{"formula": "C10H8Cl2N2O2", "sg": "Cc", "xc": "r2SCAN+rVV10", "ΔHf [eV/atom]": -0.19}
{"formula": "Re3TlS4Cl2", "sg": "P-1", "xc": "r2SCAN+rVV10", "mean Bader charge on thallium atoms [e]": 0.77, "mean Bader charge on rhenium atoms [e]": 1.02, "mean Bader charge on sulfur atoms [e]": -0.67, "mean Bader charge on chlorine atoms [e]": -0.59}
{"formula": "NaRbTe", "sg": "P4/nmm", "xc": "r2SCAN+rVV10", "distance to the convex hull [meV per atom]": 0.0, "cohesion energy [eV/atom]": 2.70, "ρ_calc [g/cm³]": 3.57, "ΔEf with SOC [eV/atom]": -1.201}
{"formula": "NbP2S8", "sg": "P-4n2", "xc": "hybrid DFT (HSE06)", "theoretical Eg (direct) [eV]": 2.49, "theoretical band gap with SOC [eV]": 2.47}